Relaxed structures from a DFT study of the aqueous cleavage of the Si-O bond of Si(OH)2F-OSi(OH)3 (a cluster model of SiO2) by acid hydrolysis with H3O⁺; 6 further explicit waters

They can include metastable forms and fragments. Learned potentials proposed many of the starting structures.

The reactants' complex (1 F, 20 H, 13 O and 2 Si atoms, charge +1, singlet), relaxed in B3LYP-D4 in a continuum of water:
36
pbc="F F F"
O -2.585 1.383 -1.478
Si -1.117 1.935 -1.888
O -0.278 2.356 -0.543
O -1.264 3.272 -2.805
O -0.27 0.78 -2.684
Si 0.706 -0.504 -2.528
O 0.169 -1.501 -1.365
O 2.253 -0.105 -2.297
F 0.677 -1.282 -3.931
O -0.423 1.32 1.859
O 2.349 1.87 -0.471
O -0.271 -2.669 2.808
O -1.933 -0.738 2.062
O 1.987 0.442 1.826
O -2.336 -1.152 -0.575
O 1.599 -2.045 0.904
H -2.627 0.447 -1.15
H 0.719 2.323 -0.57
H -1.794 3.242 -3.616
H -0.794 -1.458 -1.09
H 2.429 0.622 -1.641
H 0.538 0.964 1.923
H 2.508 0.464 2.644
H -1.059 0.516 1.94
H 2.392 1.434 0.415
H 3.031 2.559 -0.48
H 0.437 -2.555 2.127
H -0.618 -3.564 2.669
H -2.675 -0.642 2.68
H -1.369 -1.496 2.4
H 1.943 -0.51 1.534
H -0.5 1.719 0.934
H -2.3 -1.074 0.413
H -3 -1.83 -0.777
H 1.127 -1.902 0.047
H 2.351 -2.623 0.705

The products' complex (1 F, 20 H, 13 O and 2 Si atoms, charge +1, singlet), relaxed in B3LYP-D4 in a continuum of water:
36
pbc="F F F"
O -2.676 -0.11 1.998
Si -1.298 0.745 2.118
O -1.366 1.7 3.441
O -1.141 1.733 0.821
O -0.052 -0.326 2.188
Si -1.151 -2.52 -0.67
O 0.085 -2.263 0.358
O -2.397 -1.517 -0.373
F -1.689 -4.008 -0.399
O 2.533 -1.597 -0.687
O 1.916 0.589 -1.827
O 2.448 0.71 2.158
O -0.653 -2.523 -2.209
O -0.275 0.03 -3.074
O 1.432 2.219 0.135
O -2.304 0.884 -1.514
H -2.733 -0.728 1.235
H -1.415 1.29 4.318
H -0.225 2.006 0.553
H -2.471 -0.666 -0.894
H -1.049 0.467 -2.63
H 3.168 -1.483 0.038
H 1.697 -1.908 -0.264
H 2.774 1.099 2.985
H 1.053 0.408 -2.34
H 1.721 1.272 -1.099
H 3.142 0.095 1.869
H 2.194 -0.292 -1.356
H 0.004 -1.589 1.088
H -0.464 -1.647 -2.633
H 0.878 0.021 2.234
H -0.318 0.265 -4.014
H 1.759 3.129 0.054
H 1.919 1.807 0.892
H -1.951 1.336 -0.709
H -3.094 1.374 -1.789

An intermediate (1 F, 20 H, 13 O and 2 Si atoms, charge +1, singlet), relaxed in B3LYP-D4 in a continuum of water:
36
pbc="F F F"
O 2.334 -1.617 -0.241
Si 1.426 -0.406 -0.899
O 1.571 -0.489 -2.525
O 2.067 1.007 -0.331
O -0.065 -0.584 -0.371
Si -1.672 -1.163 -0.382
O -1.166 -2.642 0.281
O -1.81 -0.956 -2.046
F -3.308 -1.756 -0.329
O 0.955 -2.793 1.658
O 0.2 2.837 -1.278
O 0.73 -0.992 3.432
O -2.138 0.101 0.651
O -0.883 2.253 1.007
O 1.257 1.432 2.247
O -0.557 1.116 -3.221
H 3.293 -1.656 -0.378
H 0.934 0.075 -3.021
H 1.616 1.813 -0.673
H -2.677 -1.203 -2.401
H -0.079 2.005 1.573
H 0.064 -2.791 1.131
H 1.626 -2.438 1.002
H -0.184 -0.946 3.757
H 0.272 3.765 -1.55
H -0.162 2.334 -2.054
H 0.911 -0.108 3.026
H 0.86 -2.067 2.398
H -1.878 -3.273 0.466
H -3.079 0.12 0.88
H -1.415 1.37 0.857
H -0.514 2.536 0.102
H 1.76 1.287 1.408
H 1.774 2.06 2.775
H -0.912 1.365 -4.088
H -1.148 0.403 -2.864

An intermediate (1 F, 20 H, 13 O and 2 Si atoms, charge +1, singlet), relaxed in B3LYP-D4 in a continuum of water:
36
pbc="F F F"
O 1.953 0.941 -0.743
Si 1.435 -0.553 -0.325
O 2.225 -0.924 1.052
O 1.693 -1.678 -1.461
O -0.214 -0.383 -0.079
Si -1.475 -1.602 0.576
O -0.177 -2.559 0.963
O -2.11 -1.618 -0.968
F -2.627 -2.676 1.19
O 1.698 0.452 3.441
O -0.41 -1.341 -3.121
O -0.449 1.515 2.587
O -1.94 -0.367 1.614
O -1.242 1.691 -1.006
O 0.563 2.955 0.686
O 0.491 1.283 -3.085
H 1.634 1.229 -1.633
H 2.011 -1.804 1.408
H 1.013 -1.714 -2.182
H -2.898 -2.171 -1.079
H -0.831 2.4 -0.468
H 1.999 -0.037 2.642
H 1.587 -0.221 4.131
H -1.035 0.791 2.176
H -0.649 -1.9 -3.875
H -1.124 -1.458 -2.448
H -0.09 2.112 1.844
H 0.383 1.056 2.994
H -0.388 -3.413 1.366
H -2.69 -0.571 2.193
H -0.667 0.507 -0.458
H -0.78 1.748 -1.876
H 0.985 3.793 0.933
H 1.252 2.405 0.252
H 0.17 0.382 -3.325
H 0.703 1.731 -3.918
